DFT results

## clean (0001) face of Al$_2$O$_3$ in the alpha phase, Cl atom (bonded to Al of the surface) of reacted SiMeCl3 (split into CH3Cl2Si (on Al and O) and Cl (on Al)), 0.73 nm⁻² coverage
r2SCAN+rVV10 results
remark: other products may be lower
r(Cl_ads–Al_surf): 2.14 Å
Δz above the uppermost heavy atom of the adsorbate-free surface: 2.6 Å